Simulation summary

At the DD-PBE0 on HSE06 geometries level, a manganese dopant on a silicon site (Mn_Si) in 4H-SiC (4H polytype, charge +1, spin 1, on the hexagonal site of Si, about C3v symmetry, nucleus: C with 3 Si at 1.90 Å and 1 Mn at 1.92 Å, 1.92 Å from the atom with the most spin, mean of 4 alike) (remark: may be spin-contaminated) shows an isotropic ¹³C hyperfine coupling a of -21.3 MHz, an axial ¹³C hyperfine coupling b (A∥ = a + 2b) of -3.77 MHz and a net spin on the atom (in its Voronoi cell) of -0.108 electrons.